{"formula": "YbPd2Si", "case": "(010) surface slab, thickness of about 10 Å, with substitution of the outermost Pd by Pt", "xc": "r²SCAN", "remark": "doubtful: the average over energy may be far from the value at the Fermi level itself, and can even change the other way", "density of states within about 0.2 eV of the Fermi energy [states/eV per atom]": 2.600}
{"formula": "(001) GdAg2 surface", "sg": "I4/mmm", "case": "slab thickness = 13.9 Å", "xc": "HSE", "net magnetic moment μ [μB/atom]": 2.5}
{"formula": "BaB2PbO6", "sg": "R-3", "case": "F_O, 1 out of 24", "xc": "HSE", "unit-cell parameter a [Å]": 5.118, "lattice constant c [Å]": 18.26, "average distance from the dopant site to its nearest neighbor [Å]": 1.408, "lattice volume change on a per-atom basis [%]": 1.827}
{"formula": "Ca4MgGa3", "sg": "P4/mmm", "case": "Ge_Ga (site 1 of 3), 1 out of 12", "xc": "LDA", "density of states within about 0.4 eV of the Fermi energy [states/eV per atom]": 0.494}
{"formula": "HfTiInAl", "sg": "P4mm", "case": "neutral Al vacancy, 32-atom cell, from the pure elements", "xc": "r²SCAN", "energy of formation [eV]": 3.2}
{"formula": "Sr2Au2Sb", "sg": "P4/mbm", "xc": "LDA", "density of states within about 0.4 eV of the Fermi energy [states/eV per atom]": 0.426}
{"formula": "Zr2PdAl", "case": "(110) surface slab, film thickness ~11 Å", "xc": "r²SCAN", "calculated bandgap [eV]": 0.0}
{"formula": "Ga2AlBAs4", "sg": "P-42m", "case": "neutral B_As, supercell size: 64 atoms, reference: pure elements", "xc": "GGA-PBEsol", "energy of formation [eV]": 2.4}
{"formula": "ordered ZnS0.25Se0.75", "sg": "Cm", "case": "neutral S_Se (site 2 of 3), supercell size: 32 atoms, reference: pure elements", "xc": "r²SCAN", "energy of formation [eV]": -0.3}
{"formula": "Hf2Cr3Si", "sg": "P6_3/mmc", "case": "Ge_Si, doped with 16.7% germanium", "xc": "r²SCAN", "unit-cell parameter a [Å]": 4.962, "lattice constant c [Å]": 8.254, "mean distance between the dopant and its 6 nearest neighbours [Å]": 2.566, "lattice volume change on a per-atom basis [%]": 0.416}
{"formula": "CuCN2", "sg": "Cmcm", "case": "isolated sheet, 2 ML", "xc": "r²SCAN+D3(BJ)", "calculated bandgap [eV]": 0.0}
{"formula": "YSc5InN7", "sg": "R3m", "case": "neutral V_Sc (site 4 of 5), periodic cell with 42 atoms", "xc": "r²SCANh", "calculated energy gap between occupied and unoccupied states [eV]": 0.000}
{"formula": "Ca2SnO4", "sg": "Pbam", "case": "Pb_Ca, 1 out of 8", "xc": "TM", "calculated widest DOS gap near the Fermi level EF [eV]": 2.142, "calculated energy gap between occupied and unoccupied states [eV]": 2.142, "measured": "undoped Ca2SnO4 (Pbam): band gap 5.05 eV"}
{"formula": "W2Pt6Cu3Ag", "sg": "I4mm", "xc": "LDA", "density of states within about 0.4 eV of the Fermi energy [states/eV per atom]": 0.642}
{"formula": "ordered Cs2Ba0.5Ca0.5Cl2I0.5Br1.5", "sg": "Amm2", "xc": "GGA-PBEsol", "remark": "doubtful: the cell and its end members may not have kept one structure", "mixing energy relative to Cs4Ca2Cl4IBr3 and Cs4Ba2Cl4IBr3 in the Amm2 structure [meV per atom]": -3.065}
{"formula": "MnNiSn", "sg": "F-43m", "xc": "MS-B86bl", "net magnetic moment μ [μB/atom]": 1.2}
{"formula": "Nb2W2O11", "sg": "R-3m", "case": "isolated sheet, 1 monolayer", "xc": "HSE06+D3", "conduction band minimum below the vacuum level [eV]": 6.3}
{"formula": "HfTi2NbN4", "sg": "P4mm", "xc": "r²SCAN", "density of states within about 0.4 eV of the Fermi energy [states/eV per atom]": 0.401}
{"formula": "(110) ordered Cd0.5Hg0.5Te surface", "sg": "I-42d", "case": "slab thickness = 13.8 Å", "xc": "HISS", "ionisation energy [eV]": 5.7}
{"formula": "RuI3", "sg": "P-31m", "xc": "rVV10", "density of states within about 0.4 eV of the Fermi energy [states/eV per atom]": 1.030, "spin polarization near EF [%]": -26.63, "max. atomic spin moment ms [μ_B]": 0.514}
{"formula": "TlF", "case": "(010) surface slab, film thickness ~9 Å", "xc": "GW (G0W0@r²SCAN)", "calculated Eg^dir [eV]": 5.909}
{"formula": "Au3CuIn2Sn6", "sg": "P-3m1", "xc": "PET-MAD-S 1.6 (machine-learned potential)", "remark": "without LO-TO splitting", "highest Γ-point phonon frequency [cm⁻¹]": 157}
{"formula": "Ba3Ti2PbO9", "sg": "P-3m1", "case": "neutral Pb interstitial, 30-atom cell, from the pure elements", "xc": "SOGGA", "remark": "doubtful: it includes the strain energy of another functional's geometry", "energy of formation [eV]": 5.1}
{"formula": "PbSn4S5", "sg": "I4", "case": "neutral V_S (next to 1 Pb and 5 Sn), supercell size: 30 atoms, reference: pure elements", "xc": "optB88-vdW", "remark": "doubtful: it includes the strain energy of another functional's geometry", "energy of formation [eV]": 2.5}